DFT results

When gaseous AsH2Ph (name: phenylarsine) is calculated with binary-encounter-Bethe (BEB) theory on Hartree-Fock orbitals with an ωB97M-V threshold (remark: not checked against measurements), the Maxwellian electron-impact ionization rate coefficient at Te = 2 eV is 6.7e-16 m³/s, the Maxwellian electron-impact ionization rate coefficient at Te = 3 eV is 4.7e-15 m³/s, the Maxwellian electron-impact ionization rate coefficient at Te = 5 eV is 2.7e-14 m³/s and the Maxwellian electron-impact ionization rate coefficient at Te = 10 eV is 1.3e-13 m³/s. We ran HSE06 on r2SCAN geometries on an O atom (bonded to 1 Ga and 3 Zn; 2.93 Å from the defect) at an O vacancy (charge 0; the missing O was bonded to 2 Ga and 2 Zn; nearest metals Ga at 1.5 Å, Zn at 1.8 Å, Zn at 1.9 Å, Ga at 2.4 Å and Zn at 3.5 Å) in melt-quenched amorphous InGaZnO4 (quench rate 3 K/ps) (remark: such values missed their lab check; a learned potential made the glass) and found that its C_Q(¹⁷O) is -4.05 MHz. When CuCl + Zn(C2H5)2 → Cu(C2H5) + Zn(C2H5)Cl (gas-phase ligand exchange) is calculated with ωB97X-D3(BJ), the d(Cu-Cl) for the reacting bond of reactant 1 is 2.08 Å, the MBO(Cu–Cl) for the reacting bond in the first reactant is 0.94, the Hirshfeld partial charge on the Cu atom of the first reactant is 0.42 e, the R_Zn–C (reacting bond in reactant 2) is 1.96 Å, the Mayer bond order of the reacting Zn-C bond in the second reactant is 0.97 and the Hirshfeld charge of the zinc atom in the second reactant is 0.48 e. When the V_N–F complex in tantalum nitride (TaN) (P-62m) (F next to 5 Ta) is calculated with r²SCAN (remark: rough, from a coarse k-mesh), the trace of the relaxation volume tensor is 3.8 Å3. We ran r²SCAN on Pca2₁ ZrO2 with 6.25% Sc on cation sites, compensated by vacancies on 1.56% of O sites ((001) film at +2% biaxial strain, one quasi-random Zr30Sc2O63 cell, uniform polarization reversal with oxygen crossing the cation planes, through Pbcm) (remark: the same calculation in r2SCAN+rVV10 missed its lab check; real films switch at far lower fields) and found that its Ec,int from the path's maximum slope, forward direction is 15.5 MV/cm and its backward intrinsic coercive field (maximum-slope estimate from the switching path) is 15.2 MV/cm. We ran ωB97X-D3(BJ) on gaseous AlCl(OSiH3)⁺ (singlet, cation of: chloro(siloxo)aluminium) and found that its zero-point energy EZP is 0.877 eV, its minimum harmonic frequency ω_min is 64 cm^-1 and its highest vibrational frequency in the harmonic approximation is 2325 cm^-1. We ran PBEsol at r2SCAN's lattice on the Al_Si–Na_i center in quartz (silica) (P3221) (charge 0, C1 symmetry) and found that its interatomic distance d_Al–O from the defect Al, averaged over 4 adjacent O atoms is 1.744 Å. When substitutional Y on the Zr site with a paired O vacancy at the 180° domain boundary on the (010) plane in polar Pca2₁ ZrO2 (with the tetragonal pattern reversed and the polar layers in register, which is locally Pbca, charge +1, defect at (0, 0, 0) and (0.25, -0.25, -0.25) of the non-polar parent's cell, 3-fold O site, one defect per 54 Å² of wall) is calculated with LDA on r2SCAN+rVV10 geometries (remark: not checked against measurements; the defect partly reverses its neighbours; the defect changes its form as the wall passes; a layer can be half reversed, so the wall's places are only nominal; uncorrected for its images' field, which can attract the wall), the binding energy of the defect to the domain wall, positive for attraction is -0.054 eV. When Cl on O's site in amorphous In-Ga-Zn oxide (In:Ga:Zn = 3:2:1) (at an O site originally bonded to Ga at 1.88 Å, Zn at 1.98 Å, In at 2.36 Å, In at 2.58 Å) is calculated with DD-PBE0 (remark: a learned potential made the glass; not checked against measurements; one site in one model; includes a lasting rearrangement of the glass), the transition level (+/-) below Ec is -0.46 eV. When the initial uptake of (cyclopentadienyl)tris(dimethylamido)hafnium after the inhibitor 2,2,6,6-tetramethyl-3,5-heptanedione (enol) (100 Pa; a layer with a one-molecule gap in each cell wherever it stays) on clean Cu(111) vs. amorphous HfO2 with 6.7 OH/nm² (precursor at 10 Pa) is calculated with transition-state theory on rev-vdW-DF2//r2SCAN+rVV10 (no better than guessing on published processes) (remark: this method missed its lab check on sticking probabilities; first steps on ideal surfaces, not a film's selectivity; one patch of a glass that a learned potential made; this approach missed its lab check on selectivity; uptake on Cu(111) may be too high), the log10 of the uptake rate ratio of Cu(111) to HfO2 at 150 °C is 0.9. We ran optB88-vdW//r2SCAN+rVV10 on MoO2Cl2 adsorbed on a full inhibitor layer of HCOOH (bound by HCOOH → CHO2* + ½ H2; 7.2 per nm²), less one molecule per cell, on bare Mo(110) surface (1.54 nm² cell) (remark: not checked against measurements) and found that its molecular adsorption energy (negative if bound) is -1.92 eV. We ran r²SCAN on an In atom (bonded to 5 O; to 6 O without the defect; 3.63 Å from the defect) at interstitial H (charge -1; as H on metal; nearest metals In at 1.8 Å, In at 2.0 Å, Ga at 3.3 Å, Ga at 3.4 Å and Ga at 3.5 Å) in amorphous indium gallium oxide with an atomic In:Ga ratio of 3:1 (remark: not checked against measurements; a learned potential made the glass; usually not the lowest form at this charge; includes a lasting rearrangement of the glass; without the cell's charged background, about 0.2 eV higher per unit of positive charge; with the core hole its sign may differ) and found that its ΔEB(In 1s, initial state) with respect to the pristine-film In average is 0.08 eV and its initial-state ΔBE(In 1s) vs. the same atom without the defect is 0.04 eV. When ZrBe2 (P6/mmm) (r2SCAN structure) is calculated with HSE06 + Boltzmann transport with a constant mean free path (remark: the same calculation in r2SCAN missed its lab check; the lattice has imaginary phonons at 295 K in one or more functionals), the ordinary Hall coefficient R0 at 295 K in a weak field parallel to a (negative for electron-like carriers) is 0.536 ×10⁻¹⁰ m³/C, the low-field ordinary Hall coefficient RH at 295 K for B ∥ c is 3.42 ×10⁻¹⁰ m³/C and the ordinary Hall effect (OHE) coefficient averaged over orientations at 295 K (weak field, negative for electrons) is 1.50 ×10⁻¹⁰ m³/C. When an In atom (bonded to 5 O; 3.77 Å from the defect) at an O vacancy holding one H (charge -1; as H on metal; the missing O was bonded to 3 In and 1 Zn; nearest metals Zn at 1.9 Å, In at 2.2 Å, In at 2.6 Å, In at 3.1 Å and Zn at 3.7 Å) in amorphous In-Ga-Zn-O (In:Ga:Zn = 1:1:2) is calculated with r²SCAN (remark: not checked against measurements; a learned potential made the glass; metals trap two of the electrons, and in HSE06 such forms are almost never as stable as charge +1; includes a lasting rearrangement of the glass; without the cell's charged background, about 0.2 eV higher per unit of positive charge; with the core hole its sign may differ), the ΔEB(In 1s, initial state) with respect to the pristine-film In average is 0.36 eV and the initial-state ΔBE(In 1s) vs. the same atom without the defect is -0.06 eV. When gas-phase elimination of an atomic chlorine anion from SnClBr3⁻ to leave SnBr3 is calculated with ωB97M-V//ωB97X-D3(BJ) (remark: not checked against measurements), the energy of dissociation at 0 K is 2.46 eV. When t-ZrO2:Mg (P42/nmc) with 3.12% Mg on the cation sublattice and 1.56% charge-compensating V_O on the O sublattice (clamped to the polar phase's (111) plane at +1% biaxial strain, in its own lowest orientation, one quasi-random Zr31MgO63 cell) is calculated with r2SCAN+rVV10 (remark: not checked against measurements), the calculated band-gap energy (counting any defect levels) is 4.5 eV.